Simulation summary

Formula	System	Theory	Remark	Result
gaseous GaHMeCl⁺	doublet, cation of: chlorohydrido(methyl)gallium	ωB97X-D3(BJ)	-	zero-point energy 1.137 eV; lowest harmonic wavenumber 24 cm-1; highest harmonic wavenumber 3260 cm-1
gaseous Rh(OMe)	name: methoxorhodium	ωB97X-D3(BJ)	-	zero-point energy 1.100 eV; lowest harmonic wavenumber 39 cm-1; highest harmonic wavenumber 3061 cm-1
gaseous AlMe(PH3)⁻	doublet, anion of: methyl(phosphine)aluminium	ωB97X-D3(BJ)	more diffuse functions might bind the anion more; the ion is at best metastable	zero-point energy 1.612 eV
gaseous HfCp2Me2⁺	doublet, cation of: bis(cyclopentadienyl)dimethylhafnium	ωB97X-D3(BJ)	-	zero-point energy 6.528 eV
gaseous (CH2SiCl2)2	name: 1,1,3,3-tetrachloro-1,3-disilacyclobutane	ωB97X-D3(BJ)	-	zero-point energy 1.699 eV
gaseous BMe3(NMe3)	name: trimethyl(trimethylamine)boron	ωB97X-D3(BJ)	-	zero-point energy 6.585 eV
gaseous Si(NCO)⁻	triplet, anion of: (isocyanato)silicon	ωB97X-D3(BJ)	-	zero-point energy 0.347 eV; lowest harmonic wavenumber 98 cm-1; highest harmonic wavenumber 2339 cm-1
gaseous FeCpH⁻	quartet, anion of: (cyclopentadienyl)hydridoiron	ωB97X-D3(BJ)	-	zero-point energy 2.362 eV
gaseous HfF⁺	singlet, cation of: hafnium monofluoride	ωB97X-D3(BJ)	-	zero-point energy 0.048 eV; harmonic wavenumber 766 cm-1
gaseous B(NH2)2⁺	singlet, cation of: diamidoboron	ωB97X-D3(BJ)	-	zero-point energy 1.546 eV; lowest harmonic wavenumber 360 cm-1; highest harmonic wavenumber 3632 cm-1
gaseous AuCl(NH3)	name: amminechlorogold	ωB97X-D3(BJ)	-	zero-point energy 1.102 eV; lowest harmonic wavenumber 129 cm-1; highest harmonic wavenumber 3608 cm-1
gaseous CdCl⁻	singlet, anion of: cadmium monochloride	ωB97X-D3(BJ)	-	zero-point energy 0.011 eV; harmonic wavenumber 179 cm-1
gaseous InH2(SiMe3)	name: dihydrido(trimethylsilyl)indium	ωB97X-D3(BJ)	-	zero-point energy 3.359 eV
gaseous SiI	name: iodosilylidyne radical	ωB97X-D3(BJ)	-	zero-point energy 0.024 eV; harmonic wavenumber 385 cm-1
gaseous BH3(PH3)⁺	doublet, cation of: trihydrido(phosphine)boron	ωB97X-D3(BJ)	-	zero-point energy 1.500 eV; lowest harmonic wavenumber 138 cm-1; highest harmonic wavenumber 2776 cm-1
gaseous ZnMe(NiPr2)	name: (diisopropylamido)(methyl)zinc	ωB97X-D3(BJ)	-	zero-point energy 6.280 eV
gaseous Y(NH2)3	name: triamidoyttrium	ωB97X-D3(BJ)	-	zero-point energy 1.965 eV
gaseous MoOCl⁺	triplet, cation of: chlorooxomolybdenum	ωB97X-D3(BJ)	-	zero-point energy 0.112 eV
gaseous As(NCO)3	name: tris(isocyanato)arsine	ωB97X-D3(BJ)	-	zero-point energy 1.121 eV
gaseous HfF2(NH3)	name: amminedifluorohafnium	ωB97X-D3(BJ)	-	zero-point energy 1.118 eV; lowest harmonic wavenumber 77 cm-1; highest harmonic wavenumber 3602 cm-1
gaseous ZnCl2(PH3)⁺	doublet, in loosely held pieces, cation of: dichloro(phosphine)zinc	ωB97X-D3(BJ)	DFT may falsely share the charge between the ion's pieces	zero-point energy 0.783 eV; lowest harmonic wavenumber 32 cm-1; highest harmonic wavenumber 2586 cm-1
gaseous SiMe2Br⁺	singlet, cation of: bromodimethylsilicon	ωB97X-D3(BJ)	-	zero-point energy 2.035 eV
gaseous SnMe(NH2)2⁻	singlet, anion of: diamido(methyl)tin	ωB97X-D3(BJ)	-	zero-point energy 2.283 eV
gaseous BCl2(OSiMe3)⁻	doublet, anion of: dichloro(trimethylsiloxy)borane	ωB97X-D3(BJ)	the ion is at best metastable	zero-point energy 3.298 eV
gaseous SnMe(NMe2)⁻	doublet, anion of: (dimethylamido)(methyl)tin	ωB97X-D3(BJ)	-	zero-point energy 3.136 eV
gaseous Si(iBu)Cl3⁺	doublet, cation of: trichloro(isobutyl)silane	ωB97X-D3(BJ)	-	zero-point energy 3.423 eV
gaseous TaMeCl⁻	triplet, anion of: chloro(methyl)tantalum	ωB97X-D3(BJ)	a ground state's spin is unsure	zero-point energy 0.896 eV; lowest harmonic wavenumber 8 cm-1; highest harmonic wavenumber 3064 cm-1
gaseous AlMeBr⁻	singlet, anion of: bromo(methyl)aluminium	ωB97X-D3(BJ)	-	zero-point energy 0.953 eV; lowest harmonic wavenumber 108 cm-1; highest harmonic wavenumber 3076 cm-1
gaseous TaCl3(NMe2)⁺	singlet, cation of: trichloro(dimethylamido)tantalum	ωB97X-D3(BJ)	-	zero-point energy 2.370 eV
gaseous SnF(OH)3⁻	doublet, anion of: fluorotrihydroxotin	ωB97X-D3(BJ)	-	zero-point energy 1.115 eV; lowest harmonic wavenumber 100 cm-1; highest harmonic wavenumber 3879 cm-1
gaseous Hf(NMe2)2(OH)⁺	singlet, cation of: bis(dimethylamido)(hydroxo)hafnium	ωB97X-D3(BJ)	-	zero-point energy 4.847 eV
gaseous CoH2	name: cobalt dihydride	ωB97X-D3(BJ)	-	zero-point energy 0.279 eV